r²SCAN and r²SCAN+rVV10 gives orthorhombic Ca<sub>2</sub>GeTe<sub>3</sub> [Immm] (remark: has imaginary modes) an ε<sub>∞</sub> of 11.6, a refractive index (RI) of 3.41, a birefringence magnitude of 1.029, a reflectivity below the band gap of 0.299, an electronic polarizability volume of 33.9 Å³ per formula unit and a maximum polar-mode LO frequency ω<sub>LO</sub> of 216 1/cm.